orthorhombic Cs4Ca2Cl4IBr3 in Amm2 / DFT (PBEsol) / formation energy per atom: -2.1 eV/atom
orthorhombic YbPd3Pt2 in Cmmm / SevenNet-0 (machine-learned potential) / formation energy per atom: -0.5 eV/atom
orthorhombic Hf5Zn in Cmmm / DFT (PBEsol) / formation energy per atom: 0.0 eV/atom
HfSeH2 in R-3m / rVV10 / formation energy per atom: -0.7 eV/atom
AgInSe2 in Pna21 / HSE06 hybrid DFT / formation energy per atom: -0.6 eV/atom [measured: AgInSe2 (I-42d): formation enthalpy -241.8 kJ/mol]
hexagonal Ti3Mo3Ge2Si in P-62m / r2SCAN meta-GGA / formation energy per atom: -0.5 eV/atom
AgHg2InSe4 in Ama2 / MS0 (remark: doubtful: it includes the strain energy of another functional's geometry) / formation energy per atom: -0.3 eV/atom
tetragonal MnFe3PtNi3 in P4mm / HSE06 hybrid DFT (remark: doubtful: it includes the strain energy of another functional's geometry) / formation energy per atom: -0.3 eV/atom
monoclinic Fe2Pd3Ni in C2/m / PET-OMat-S (machine-learned potential) / formation energy per atom: -0.1 eV/atom
triclinic NiPd5Sn8 in P1 / HSE06 hybrid DFT (remark: doubtful: it includes the strain energy of another functional's geometry) / formation energy per atom: -0.5 eV/atom
orthorhombic RbAgH2Br4 in I222 / PET-OMat-S (machine-learned potential) / formation energy per atom: -0.8 eV/atom
monoclinic Ba2Ti3Se8 in C2/m / r2SCAN meta-GGA / formation energy per atom: -1.6 eV/atom
monoclinic Sn3S2Se4 in C2/m / DFT-LDA (remark: doubtful: it includes the strain energy of another functional's geometry) / formation energy per atom: -0.4 eV/atom
cubic AgTeF6 in Fm-3m / HSE06 hybrid DFT (remark: doubtful: it includes the strain energy of another functional's geometry) / formation energy per atom: -1.8 eV/atom
monoclinic Mg2CdZnO4 in Cm / DFT (PBEsol) / formation energy per atom: -1.9 eV/atom
orthorhombic Ca2YAu3 in Cmmm / r2SCAN+SOC / formation energy per atom: -0.9 eV/atom